Calculated properties

We ran r2SCAN+rVV10 on a CoAl(001)/PbTiO₃(001)/CoAl(001) capacitor (P4mm film, Co-terminated electrodes) under short-circuit boundary conditions (thickness 16 cation planes, TiO₂ at the lower interface and PbO at the upper, CsCl-type CoAl electrodes at the film's in-plane lattice constant, abrupt interfaces, one domain) (remark: not checked against measurements; carriers spilled into the film in r2SCAN+rVV10, so barriers and fields reflect a pinned band edge, not the interface; sensitive to spin) and found that its shift in the average of the top and bottom electron barriers on switching the polarization from down to up is 0.22 eV.
When a ferroelectric o-phase (Pca21) Hf₀.₅Zr₀.₅O₂ (001) layer between two grounded Mo (110) contacts (8 cation planes thick, ordered alloy, bcc Mo strained to fit the film, abrupt single-domain model, polarization counted from cubic fluorite, with Zr in place of all the outermost cations at its top interface) is calculated with r2SCAN+rVV10 (remark: not checked against measurements), the shift in the average of the top and bottom electron barriers on switching the polarization from down to up is 0.26 eV, the [E(P↑) − E(P↓)]/A is -0.05 J m⁻² and the bias VTE on the top electrode for degenerate ±P states (linear approximation) is 0.04 V.
When a ferroelectric o-phase (Pca21) Hf₀.₅Zr₀.₅O₂ (111) layer between two grounded Ru (0001) contacts (6 cation planes thick, ordered alloy, hcp Ru strained to fit the film, abrupt single-domain model, polarization counted from cubic fluorite, with In in place of all the outermost cations and 1/2 O removed for each outermost cation at its top interface) is calculated with r2SCAN+rVV10 (remark: not checked against measurements), the shift in the average of the top and bottom electron barriers on switching the polarization from down to up is 0.05 eV, the [E(P↑) − E(P↓)]/A is -0.70 J m⁻² and the bias VTE on the top electrode for degenerate ±P states (linear approximation) is 1.01 V.
We ran r2SCAN+rVV10 on the short-circuited TaN(111)/Pca2_1-Hf₀.₅Zr₀.₅O₂(001)/TaN(111) heterostructure with each electrode terminated by its Ta plane (8 cation planes thick, ordered alloy, rock-salt TaN strained to fit the film, abrupt single-domain model, polarization counted from cubic fluorite, with 1 O removed for each outermost cation at its top interface) (remark: not checked against measurements; an electrode reconstructed) and found that its shift in the average of the top and bottom electron barriers on switching the polarization from down to up is -0.97 eV, its [E(P↑) − E(P↓)]/A is 0.10 J m⁻² and its bias VTE on the top electrode for degenerate ±P states (linear approximation) is -0.09 V.
We ran LDA on r2SCAN+rVV10 geometries on a ferroelectric o-phase (Pca21) HfO₂ (001) layer between two grounded Mo (110) contacts (8 cation planes thick, bcc Mo strained to fit the film, abrupt single-domain model, polarization counted from cubic fluorite, with 1 O removed for each outermost cation at its top interface) (remark: not checked against measurements) and found that its shift in the average of the top and bottom electron barriers on switching the polarization from down to up is -0.73 eV.
We ran PBEsol on r2SCAN+rVV10 geometries on a zero-bias junction of w-Al₀.₆₇Sc₀.₃₃N(0001) with Ti-terminated TiN(111) on both sides (8 cation planes thick, ordered alloy with zigzag chains of the rarer cation, rock-salt TiN strained to fit the film, single domain, with Y in place of all the outermost cations at its top interface) (remark: not checked against measurements; the electrode is strained by up to 5.6%; an interface reacted; carriers spilled into the film in r2SCAN+rVV10, so barriers and fields reflect a pinned band edge, not the interface) and found that its shift in the average of the top and bottom electron barriers on switching the polarization from down to up is 0.24 eV.
When a shorted capacitor of wurtzite Al0.67Sc0.33N (0001) between W(110) electrodes (8 cation planes thick, ordered alloy with zigzag chains of the rarer cation, bcc W strained to fit the film, abrupt single-domain model, with 1/3 N removed for each outermost cation at its top interface) is calculated with LDA on r2SCAN+rVV10 geometries (remark: not checked against measurements), the shift in the average of the top and bottom electron barriers on switching the polarization from down to up is -0.15 eV and the [E(P↑) − E(P↓)]/A is 0.50 J m⁻².
When a short-circuited metal-insulator-metal stack (metal: Mo(110), insulator: wurtzite Al₀.₆₇Sc₀.₃₃N(0001)) (8 cation planes thick, ordered alloy with zigzag chains of the rarer cation, bcc Mo strained to fit the film, single domain, with Ga in place of all the outermost cations at its top interface) is calculated with r2SCAN+rVV10 (remark: not checked against measurements; an interface reacted), the shift in the average of the top and bottom electron barriers on switching the polarization from down to up is 0.43 eV, the [E(P↑) − E(P↓)]/A is -0.81 J m⁻² and the bias VTE on the top electrode for degenerate ±P states (linear approximation) is 0.35 V.
We ran LDA on r2SCAN+rVV10 geometries on the short-circuited RuO₂(100)/Pca2_1-Hf₀.₅Zr₀.₅O₂(001)/RuO₂(100) heterostructure with each electrode terminated by its O plane (8 cation planes thick, ordered alloy, rutile RuO2 strained to fit the film, abrupt single-domain model, polarization counted from cubic fluorite, with 1/2 O removed and 1/2 N added for each outermost cation at its top interface) (remark: not checked against measurements; an electrode reconstructed; sensitive to spin) and found that its shift in the average of the top and bottom electron barriers on switching the polarization from down to up is 0.41 eV.
When a shorted capacitor of wurtzite Al0.67Sc0.33N (0001) between Pt(111) electrodes (8 cation planes thick, ordered alloy with zigzag chains of the rarer cation, fcc Pt strained to fit the film, abrupt single-domain model, with Nb in place of the metal of the electrode's first plane at its top interface) is calculated with LDA on r2SCAN+rVV10 geometries (remark: not checked against measurements; an electrode reconstructed), the shift in the average of the top and bottom electron barriers on switching the polarization from down to up is 0.17 eV and the [E(P↑) − E(P↓)]/A is 2.67 J m⁻².
We ran LDA on r2SCAN+rVV10 geometries on a shorted PbTiO₃ FeCAP (P4mm phase, (001) orientation) with RuO₂-terminated SrRuO₃(001) on both sides (PbO-terminated film of 17 cation planes between cubic perovskite SrRuO₃ electrodes strained to fit it, abrupt single-domain, a full Ca layer substituting the film's top terminal cations) (remark: not checked against measurements; sensitive to spin; a band edge is near the Fermi level in r2SCAN+rVV10, so carriers may spill into the film) and found that its shift in the average of the top and bottom electron barriers on switching the polarization from down to up is -0.13 eV.
We ran RPBE on r2SCAN+rVV10 geometries on a short-circuited metal-insulator-metal stack (metal: Pt(111), insulator: wurtzite AlN(0001)) (8 cation planes thick, fcc Pt strained to fit the film, abrupt single-domain model, with 1/3 N removed for each outermost cation at its top interface) (remark: not checked against measurements; an electrode reconstructed) and found that its shift in the average of the top and bottom electron barriers on switching the polarization from down to up is -0.68 eV and its [E(P↑) − E(P↓)]/A is 0.91 J m⁻².